ZrTiSi2 (Pmmn, No. 59) by PBEsol -> ΔH_f -0.64 eV/atom
B4SbAs3 (P-43m, No. 215), keeping the B4SbP3 lattice by PBE -> mean nearest-neighbour (NN) spacing 2.035 Å, average As-site bond length (4 nearest neighbors) 2.020 Å